First-principles data

With r2SCAN+D3(BJ), we obtain for AlGa₂N₂Sb [P3m1, trigonal] a D(E) averaged from about 0.4 eV below to about 0.4 eV above EF of 0.182 states/eV per atom.